AlCo3Sc2 in R-3m
functional: HSE06
remark: doubtful: it relaxed to a cell whose proportions differ from the given one's by over 8%
atomic volume: 13.9 Å³ per atom

ZnIr2V in P4/mmm, ε_biax = +1% in the (001) plane
functional: PBEsol
lowest zone-center optical phonon frequency (negative if imaginary): 88.25 1/cm

BiCaS2Br in C2/m, ε_biax = +3% in the (010) plane
functional: WC
atomic volume: 27.8 Å³ per atom

AgSrTeCl in P4/nmm
functional: PET-OMAD-S (machine-learned potential)
K0: 38 GPa

Ag2MgSiS4 in P-42m
functional: r²SCAN
K0: 64 GPa

RhBa3O6 in C2/m
functional: PBEsol
remark: not the ground state
net spin moment: 0.29 Bohr magnetons per atom

AlCa3O in Pm-3m, using the Ca3InO cell parameters
functional: HSE06
calculated band gap Eg: 0.00 eV

ZnPt in P4/nmm
functional: WC
density of states within about 0.2 eV of the Fermi energy: 0.388 states/eV per atom
avg. Fermi velocity vF: 6.782 10⁵ m/s